Simulation summary

Within r²SCAN+rVV10, the reaction Hf(MeCp)2Me2 → Hf(MeCp)Me2* + MeCp* (Hf(MeCp)2Me2 = dimethylbis(methylcyclopentadienyl)hafnium) on bare TiN(100) (1.78 nm² cell) (remark: this method missed its lab check on barriers) is found to have a barrier height measured from the adsorbed state of 1.42 eV and an apparent barrier (transition state vs. separated reactants) of 0.20 eV.